Calculated properties

* film of Lu on ZnTe(001): r2SCAN with HSE06 band edges (remark: this method failed a lab check: a barrier's change between two contacts on one III–V crystal; this method failed a lab check: a barrier's change between two nitrides or other such compounds on Si or Ge) n-type barrier height 0.68 eV, p-type barrier height 1.28 eV
* Ho(10-11) [P63/mmc]/CaIr2P2(10-10) [P3221] stack: r2SCAN+rVV10 (remark: this method failed a lab check: work of separation) ideal work of separation 2.95 J/m^2
* Ta2Te3(20-1) [C2/m]/SrSb2O6(10-12) [P-31m] stack: r2SCAN+rVV10 (remark: this method failed a lab check: work of separation) ideal work of separation 0.33 J/m^2
* P-62m SrAs(10-10) on Fm-3m CaSe(100): r2SCAN+rVV10 ideal work of separation 0.77 J/m^2, shortest nearest-neighbour distance across the interface 2.99 angstrom, interfacial dipole energy -0.29 eV
* ZrB12(100) [Fm-3m] contact on Cs2Se3(010) [Cmc21]: r2SCAN+rVV10 with HSE06 band edges (remark: this method failed a lab check: a barrier's change between two metals on one substrate) n-type barrier height 0.29 eV, p-type barrier height 1.35 eV
* amorphous Ti0.6Si0.4O2 on Si: r2SCAN meta-GGA (remark: a learned potential made the glass; this method failed its lab check) density of the dielectric 2.701 g/cm³, ε_∞ of the gate dielectric 3.243
* P63/mmc Lu(0001) on Ia-3 Dy2O3(110): r2SCAN+rVV10 (remark: this method failed a lab check: work of separation) ideal work of separation 2.02 J/m^2
* P63mc AlN(10-10) on P42/mnm RuO2(110): r2SCAN+rVV10 (remark: this method missed its lab check) out-of-plane optical permittivity ε_∞,⊥ of the film 4.20
* substitutional W on the Ti site at the Ti5Si3(0001)/Si(111) interface, areal density 1.95 × 10¹⁴ cm⁻²: r2SCAN meta-GGA (remark: an idealized interface; this method failed its lab check) n-type SBH 0.47 eV, valence-band Schottky barrier 0.31 eV
* Cu2SnTe3(010) [Imm2]/NdSb(100) [Fm-3m] stack: r2SCAN+rVV10 ideal work of separation 0.68 J/m^2, shortest nearest-neighbour distance across the interface 2.58 angstrom, work function difference (Cu2SnTe3 minus NdSb) 0.72 eV
* P63/mmc V2AlC(0001) on Pnma CuSbS2(001): r2SCAN+rVV10 with HSE06 band edges (remark: this method failed a lab check: a barrier's change between two metals on one substrate) n-type barrier height 0.55 eV, p-type barrier height 1.09 eV
* Al3Ir on amorphous Al2O3: r2SCAN meta-GGA (remark: a learned potential made the glass) work function Φ of the detached electrode 4.120 eV, unrelaxed work of separation 1.707 J/m^2
* Re2P on SiGe(110): r2SCAN with HSE06 band edges (remark: this method failed its lab check) n-type barrier height 0.55 eV, p-type barrier height 0.48 eV
* TaGe2(10-10) [P6222]/ZrTe2(0001) [P-3m1] stack: r2SCAN+rVV10 ideal work of separation 1.07 J/m^2, shortest nearest-neighbour distance across the interface 2.75 angstrom, work function difference (TaGe2 minus ZrTe2) -1.00 eV
* TiN(111)//GaN(10-10) interface, O on N site, areal density 3.03 × 10¹⁴ cm⁻²: HSE06 hybrid DFT (remark: the contact is strongly strained; a lone dopant may differ; an idealized interface; the same calculation in r2SCAN failed its lab check on Si and Ge) site energy when replacing nitrogen in the interior of GaN, with the main interface site taken as zero 2.81 eV, energy relative to the main interface site (N site, third atomic layer of GaN) 1.26 eV, total energy with the impurity replacing N in the first atomic layer of GaN minus that with it at the main interface site 0.00 eV, total energy with the impurity replacing N in the first atomic layer of TiN minus that with it at the main interface site 0.02 eV, site energy when replacing nitrogen in the interior of TiN, with the main interface site taken as zero 1.71 eV
* Mg in place of In at the interface of TiN(001) on InP(001), 1.43×10¹⁴ per cm²: r2SCAN meta-GGA (remark: a nearly equal site gives another shift; the Fermi level reaches a band edge; a lone dopant may differ; an idealized interface; this method failed its lab check on Si and Ge) n-type SBH 0.73 eV, valence-band Schottky barrier 0.30 eV
* GaN with an a-Si0.6Al0.4O0.72N0.72 overlayer: dielectric-dependent PBE0 (remark: a learned potential made the glass) theoretical insulator band gap 5.836 eV
* Tc(10-11) [P63/mmc]/LaAlO3(110) [Pm-3m] stack: r2SCAN+rVV10 shortest nearest-neighbour distance across the interface 2.02 angstrom, interfacial dipole energy 1.43 eV
* film of Gd on CdS(0001): r2SCAN meta-GGA interface energy E_int -4.40 J/m^2
* P42/mnm MgF2(100) on Fm-3m PbSe(100): r2SCAN+rVV10 ideal work of separation 0.25 J/m^2, shortest nearest-neighbour distance across the interface 2.98 angstrom, interfacial dipole energy 0.04 eV
* CuInSe2(110) [I-42d]/AlAs(110) [F-43m] stack: r2SCAN+rVV10 work of separation W_sep 1.52 J/m^2, smallest atom-to-atom distance between the two slabs 2.34 angstrom, dipole at the interface 0.01 eV
* film of BeCu on c-BN(110): r2SCAN with HSE06 band edges (remark: this method failed its lab check) n-type barrier height 2.87 eV, p-type barrier height 2.92 eV
* Pna21 MgSiN2(010) on P63mc AlN(11-20): r2SCAN+rVV10 with HSE06 band edges band offset VBM(MgSiN2) − VBM(AlN) -0.13 eV, band offset CBM(MgSiN2) − CBM(AlN) -0.19 eV
* MgSe0.9375Te0.0625/Cd0.75Mg0.25S on InP(001): HSE06 + spin-orbit coupling band offset CBM(Cd0.75Mg0.25S) − CBM(MgSe0.9375Te0.0625) -0.909 eV, band offset VBM(MgSe0.9375Te0.0625) − VBM(Cd0.75Mg0.25S) 0.261 eV, theoretical E_g(MgSe0.9375Te0.0625) 3.183 eV, theoretical E_g(Cd0.75Mg0.25S) 2.536 eV